PBEsol run on Ga3In3LuMg [P-4m2], neutral vacant Mg site, periodic cell with 32 atoms finished: density of states within about 0.4 eV of the Fermi energy = 0.454 states/eV per atom
PBE run on diamond cubic Si [Fd-3m] finished: longitudinal wave speed cL in a polycrystal = 8.695 km/s, S-wave velocity of the polycrystalline material = 5.242 km/s, ΘD (elastic) = 631.1 K [observed: longitudinal speed of sound 9101 m/s, or 9.101 km/s, transverse speed of sound 5.5 km/s, Debye temperature 645 K (single crystal, 280 K)]
PBE+D3(BJ) run on Ag3NaF4 [Pm-3m] (remark: doubtful: it includes the strain energy of another functional's geometry) finished: E_form = -1.34 eV per atom
PBE run on B6P5N [P31m] finished: density ρ = 3.033 g/cm³, nearest-neighbor distance averaged over all atoms = 1.804 Å, length of lattice vector a = 5.365 Å, c = 5.134 Å, nearest-neighbor distance averaged over B atoms = 1.728 Å
PBE run on CrB-type YSi(100) surface [Cmcm], 4.3 Å thick finished: nearest-neighbor distance averaged over all atoms = 2.658 Å, extent of the slab's atomic coordinates along the surface normal = 2.259 Å, smallest interatomic separation = 2.434 Å
PBE run on RhGe [Pnma] finished: density of states within about 0.2 eV of the Fermi energy = 0.502 states/eV per atom
PBE run on wurtzite InP [P63mc], Ge substituting for P, x_Ge = 25% finished: calculated gap between the highest occupied and lowest unoccupied levels = 0.000 eV
WC run on MnB2 [P6/mmm], neutral O interstitial defect, Mn-rich environment, 24 atoms per supercell (remark: doubtful: it includes the strain energy of another functional's geometry) finished: formation energy E_f = 3.40 eV
PBEsol+D3 run on Mg3P2(11-20) surface [P-3m1], 12.4 Å thick finished: electron affinity (EA) = 3.19 eV
PBE+D3(BJ) run on trigonal Te, substitutional As dopant, 1-in-27 doping, with +1% equibiaxial strain parallel to (0001) finished: length of lattice vector a = 4.353 Å
PBE run on Co4NiSi10 [P-1] finished: length of lattice vector a = 3.797 Å, cell parameter along the b axis = 6.572 Å, c = 8.484 Å
r²SCAN run on Si5C [I-4m2] finished: length of lattice vector a = 3.580 Å, c = 15.43 Å, density ρ = 2.559 g/cm³, nearest-neighbor distance averaged over all atoms = 2.168 Å, d_min (non-H atoms only) = 2.050 Å
PBE run on NbTaLi2O6 [Amm2], neutral vacant Li site, periodic cell with 30 atoms finished: net spin magnetisation per cell = 0.998 μB, largest single-site spin moment (m_max) = 0.164 μB
PBEsol run on FeMoSi2 [P21], (001) surface, 14.0 Å film finished: net spin moment = 0.25 μB per atom
PBEsol run on Cu5Ni2 [C2/m] finished: E_form = 0.02 eV per atom
r2SCAN+rVV10 run on MoWS3Se [P3m1], neutral W antisite on the Mo site, periodic cell with 24 atoms finished: calculated largest gap near EF = 0.851 eV, calculated gap between the highest occupied and lowest unoccupied levels = 0.851 eV